Simulation summary

Compound	Case	Method	Remark	Energy of the initial state relative to the neutral dangling bond alone, H2 in the gas and an electron at the conduction edge of Si0.25Ge0.75 [eV]	Energy of the transition state relative to the neutral dangling bond alone, H2 in the gas and an electron at the conduction edge of Si0.25Ge0.75 [eV]
Ge DB (Ge_2Si back-bonded) near SiO₂/relaxed Si₀.₂₅Ge₀.₇₅(001)	0.5 Å into the Si0.25Ge0.75 from interface 2, total charge -1, reaction: Ge-H + H in a bond of the channel → bare Ge + H2	DFT (r2SCAN)	one path at one site in one model; the bonds that change differ from those named; the same calculation in HSE06 missed its lab check	-0.64	0.39